## elementary step Zr(CH3)2(ads) + H(ads) → Zr(CH3)(ads) + CH4(ads) on D023-ZrAl3(110) (Al termination)
harmonic transition-state theory on r²SCAN+rVV10//rev-vdW-DF2 results
remark: the same calculation in rev-vdW-DF2 missed its lab check on barriers; the saddle is only one stage's, and another may be higher; DFT didn't follow the whole path
base-10 logarithm of the per-site forward rate constant in s⁻¹ at 200 °C and unit coverages: 3.6
base-10 logarithm of the per-site forward rate constant in s⁻¹ at 300 °C and unit coverages: 5.4
base-10 logarithm of the per-site forward rate constant in s⁻¹ at 400 °C and unit coverages: 6.7
log10 of the backward rate constant in site⁻¹ s⁻¹ at 300 °C and unit coverages: 5.8

## the reaction Al(CH3)3Cl* → Al(CH3)3* + Cl* on Al/Cu-terminated η2-CuAl(001) (axes b < c < a)
harmonic transition-state theory on r²SCAN+rVV10//rev-vdW-DF2 results
remark: the same calculation in rev-vdW-DF2 missed its lab check on barriers; the saddle has no imaginary mode on a rigid slab; an earlier saddle may be higher
log₁₀ of the forward rate constant kf (s⁻¹) at 200 °C: 10.9
log₁₀ of the forward rate constant kf (s⁻¹) at 300 °C: 11.0
log₁₀ of the forward rate constant kf (s⁻¹) at 400 °C: 11.1
log10 of the backward rate constant in site⁻¹ s⁻¹ at 300 °C and unit coverages: 8.1

## loss of one H atom from adsorbed AlH(CH3)2 to the surface, forming Al(CH3)2* and H*, on Al-terminated NiAl(100)
harmonic transition-state theory on optB88-vdW//rev-vdW-DF2 results
remark: the same calculation in rev-vdW-DF2 missed its lab check on barriers
log₁₀ of the forward rate constant kf (s⁻¹) at 200 °C: 9.4
log₁₀ of the forward rate constant kf (s⁻¹) at 300 °C: 10.1
log₁₀ of the forward rate constant kf (s⁻¹) at 400 °C: 10.6
log10 of the backward rate constant in site⁻¹ s⁻¹ at 300 °C and unit coverages: 8.5
log10 of the probability of reaction per surface impingement from the gas at 300 °C: 0.0

## the reaction CoCl2* → CoCl* + Cl* on Si-terminated CoSi2(111) precovered with 3.6 N(CH3)2 per nm², 1.12 nm² cell
harmonic transition-state theory on RPBE//rev-vdW-DF2 results
remark: the layer rearranges into a higher form than its reference, and a lower one may exist
log₁₀ of the forward rate constant kf (s⁻¹) at 200 °C: 9.8
log₁₀ of the forward rate constant kf (s⁻¹) at 300 °C: 10.4
log₁₀ of the forward rate constant kf (s⁻¹) at 400 °C: 10.8
log10 of the backward rate constant in site⁻¹ s⁻¹ at 300 °C and unit coverages: 3.1
log10 γ (reaction probability per gas-phase collision with the surface, no blocking by the layer, 300 °C): 0.0

## acac ligand loss from adsorbed Rh(acac)(CO) to give Rh(CO)* and acac* on Rh(100), acac: acetylacetonate
harmonic transition-state theory on RPBE//rev-vdW-DF2 results
log₁₀ of the forward rate constant kf (s⁻¹) at 200 °C: 3.2
log₁₀ of the forward rate constant kf (s⁻¹) at 300 °C: 4.8
log₁₀ of the forward rate constant kf (s⁻¹) at 400 °C: 6.0
log10 of the backward rate constant in site⁻¹ s⁻¹ at 300 °C and unit coverages: 7.4

## reaction SiBr2Cl2* → SiBrCl2* + Br* on Si-terminated ZrSi2(021) (axes c < a < b)
harmonic transition-state theory on rev-vdW-DF2 results
remark: this method missed its lab check on barriers; DFT didn't follow the whole path
log₁₀ of the forward rate constant kf (s⁻¹) at 200 °C: 10.5
log₁₀ of the forward rate constant kf (s⁻¹) at 300 °C: 10.9
log₁₀ of the forward rate constant kf (s⁻¹) at 400 °C: 11.1
log10 of the backward rate constant in site⁻¹ s⁻¹ at 300 °C and unit coverages: -5.2
log10 of the probability of reaction per surface impingement from the gas at 300 °C: -2.5

## reaction Ni(cyclo[CCHCHCHCH])(Cp)* → Ni(Cp)* + cyclo[CCHCHCHCH]* on Al-terminated Ni2Al3(10-11)
harmonic transition-state theory on rev-vdW-DF2 results
remark: this method missed its lab check on barriers; the barrier may be too low, as DFT didn't follow the whole path
log₁₀ of the forward rate constant kf (s⁻¹) at 200 °C: 10.5
log₁₀ of the forward rate constant kf (s⁻¹) at 300 °C: 11.1
log₁₀ of the forward rate constant kf (s⁻¹) at 400 °C: 11.5
log10 of the backward rate constant in site⁻¹ s⁻¹ at 300 °C and unit coverages: 4.5

## reaction AlCpI* → AlI* + (Cp)* on Al/Ir-terminated IrAl(110)
harmonic transition-state theory on r²SCAN+rVV10//rev-vdW-DF2 results
remark: the same calculation in rev-vdW-DF2 missed its lab check on barriers; an adsorbate's ring lies on the surface, and has nearly left its metal; DFT didn't follow the whole path
log₁₀ of the forward rate constant kf (s⁻¹) at 200 °C: 3.3
log₁₀ of the forward rate constant kf (s⁻¹) at 300 °C: 5.3
log₁₀ of the forward rate constant kf (s⁻¹) at 400 °C: 6.7

## dissociation of adsorbed Co(CO)3(NO) into adsorbed Co(CO)3 and NO on the Co/Si-terminated CoSi(100) surface bearing 4.3 I atoms per nm², A = 1.17 nm²
harmonic transition-state theory on r²SCAN+rVV10//rev-vdW-DF2 results
remark: the same calculation in rev-vdW-DF2 missed its lab check on clean surfaces' barriers; the surface itself rearranges; an adsorbed state may be short-lived; the slab's lower magnetic state isn't used; may be too fast, as any rise to the separated fragments isn't counted
log₁₀ of the forward rate constant kf (s⁻¹) at 200 °C: 5.2
log₁₀ of the forward rate constant kf (s⁻¹) at 300 °C: 6.7
log₁₀ of the forward rate constant kf (s⁻¹) at 400 °C: 7.7

## dissociation of adsorbed Si2H6 into 2 adsorbed SiH3 on Mo(321) at a F precoverage of 10.8 nm⁻², A = 1.11 nm²
harmonic transition-state theory on r²SCAN+rVV10//rev-vdW-DF2 results
remark: the same calculation in rev-vdW-DF2 missed its lab check on clean surfaces' barriers; an adsorbate has partly split; an adsorbed state may be short-lived; it may split as it lands; the layer rearranges into a higher form than its reference, and a lower one may exist; the barrier may be too low, as DFT didn't follow the whole path
log₁₀ of the forward rate constant kf (s⁻¹) at 200 °C: 4.2
log₁₀ of the forward rate constant kf (s⁻¹) at 300 °C: 5.8
log₁₀ of the forward rate constant kf (s⁻¹) at 400 °C: 6.8

## Mo(PF3)6* → Mo(PF3)5* + PF3* step on Si-terminated tetragonal-phase MoSi2(112) at an H pre-coverage of 2.4 nm⁻², A = 1.65 nm²
harmonic transition-state theory on rev-vdW-DF2 results
remark: this method missed its lab check on clean surfaces' barriers; may be too fast, as any rise to the separated fragments isn't counted
log₁₀ of the forward rate constant kf (s⁻¹) at 200 °C: 0.0
log₁₀ of the forward rate constant kf (s⁻¹) at 300 °C: 2.3
log₁₀ of the forward rate constant kf (s⁻¹) at 400 °C: 4.0
log10 γ (reaction probability per gas-phase collision with the surface, no blocking by the layer, 300 °C): -11.3

## reaction TiCp2(NH)* + H* → TiCp(NH)* + CpH* on N/Ti-terminated TiN(100)
harmonic transition-state theory on rev-vdW-DF2 results
remark: this method missed its lab check on barriers; only an estimate, as no saddle converged
base-10 logarithm of the per-site forward rate constant in s⁻¹ at 200 °C and unit coverages: 4.6
base-10 logarithm of the per-site forward rate constant in s⁻¹ at 300 °C and unit coverages: 6.2
base-10 logarithm of the per-site forward rate constant in s⁻¹ at 400 °C and unit coverages: 7.3
log10 of the backward rate constant in site⁻¹ s⁻¹ at 300 °C and unit coverages: 10.2

## reaction CuO(iPr-amd)* → CuO* + iPr-amd* on Cu(111), iPr-amd: N,N'-diisopropylacetamidinate
harmonic transition-state theory on RPBE//rev-vdW-DF2 results
remark: the saddle has no imaginary mode on a rigid slab
log₁₀ of the forward rate constant kf (s⁻¹) at 200 °C: 1.0
log₁₀ of the forward rate constant kf (s⁻¹) at 300 °C: 3.0
log₁₀ of the forward rate constant kf (s⁻¹) at 400 °C: 4.5
log10 of the backward rate constant in site⁻¹ s⁻¹ at 300 °C and unit coverages: 9.3

## the reaction Al(C2H5)(EtCp)* → Al(C2H5)* + (EtCp)* on Al/Ru-terminated RuAl(110)
harmonic transition-state theory on rev-vdW-DF2 results
remark: this method missed its lab check on barriers; an adsorbate's ring lies on the surface, and has nearly left its metal
log₁₀ of the forward rate constant kf (s⁻¹) at 200 °C: 10.4
log₁₀ of the forward rate constant kf (s⁻¹) at 300 °C: 11.0
log₁₀ of the forward rate constant kf (s⁻¹) at 400 °C: 11.3

## the reaction Al(CH3)2(Cp)* → Al(CH3)(Cp)* + CH3* on Al/Cu-terminated θ-CuAl2(101)
harmonic transition-state theory on RPBE//rev-vdW-DF2 results
log₁₀ of the forward rate constant kf (s⁻¹) at 200 °C: 9.4
log₁₀ of the forward rate constant kf (s⁻¹) at 300 °C: 9.9
log₁₀ of the forward rate constant kf (s⁻¹) at 400 °C: 10.3
log10 of the backward rate constant in site⁻¹ s⁻¹ at 300 °C and unit coverages: 8.5
log10 of the probability of reaction per surface impingement from the gas at 300 °C: -8.0

## dissociation of adsorbed SiH2F2 into adsorbed SiH2F and F on Ni/Si-terminated NiSi(010) (b < a < c setting)
harmonic transition-state theory on optB88-vdW//rev-vdW-DF2 results
remark: the same calculation in rev-vdW-DF2 missed its lab check on barriers
log₁₀ of the forward rate constant kf (s⁻¹) at 200 °C: 4.7
log₁₀ of the forward rate constant kf (s⁻¹) at 300 °C: 6.1
log₁₀ of the forward rate constant kf (s⁻¹) at 400 °C: 7.1
log10 of the probability of reaction per surface impingement from the gas at 300 °C: -4.6